First-principles data

DFT-r2SCAN gives Ba3Ge4Si2 (C2/m) an ε1 at 633 nm of 13 and an ε″(633 nm) of 10.
r2SCAN+rVV10 predicts that GdScSb (P4/nmm) has an average Bader charge of Gd of 1.27 e, an average Bader charge of Sc of 0.91 e and an average Bader charge of Sb of -2.13 e.
r2SCAN+rVV10 predicts that Rb₄Y₃PuTe₈ (R3̄m) has an average electron effective mass of 20.00 m_0.
r2SCAN shifted to the HSE06 gap gives CuInS₂ (Pna2₁) a n(0) of 2.71, a clamped-ion dielectric permittivity ε(∞) of 7.33, a n(589 nm) of 2.80, a long-wavelength birefringence of 0.061, an optical anisotropy Δn (589 nm) of 0.099 and a threshold energy for direct absorption of 1 per micrometer of 1.24 eV. In experiments on CuInS2 (I-42d), the electronic permittivity is 6.3 (298 K, from refractive index squared) and the size of the birefringence is 0.0082 (ne < no). In experiments on CuInS2 (chalcopyrite, I-42d), the refractive index is 2.6.
DFT-r2SCAN predicts that ZrFe₃Zn₉ (C2/m) has a bare plasma frequency ωpl of 2.92 eV, an RMS Fermi velocity of 3.45 ×10⁵ m/s, a figure of merit ρ0λ of 21.4 ×10⁻¹⁶ Ω m², an ωp,min of 2.77 eV, a ħω_p (max) of 3.12 eV and a ρλ product along the best axis of 19.2 ×10⁻¹⁶ Ω m².
DFT-r2SCAN gives La2Cu4AuSi3 (P-4m2) a bare plasma frequency ωpl of 4.26 eV, an RMS Fermi velocity of 6.08 ×10⁵ m/s, a figure of merit ρ0λ of 18.4 ×10⁻¹⁶ Ω m², an ωp,min of 3.36 eV, a ħω_p (max) of 4.65 eV and a ρλ product along the best axis of 16.1 ×10⁻¹⁶ Ω m².
DFT-r2SCAN gives TiMnGa (P6₃/mmc) an interband ε2 averaged over 800–2500 nm of 29.
DFT-r2SCAN predicts that Sc2(SO3)3 (P63/m) has an average QTAIM atomic volume of Sc of 8.6 Å3, an average QTAIM atomic volume of S of 14.8 Å3 and an average QTAIM atomic volume of O of 16.1 Å3.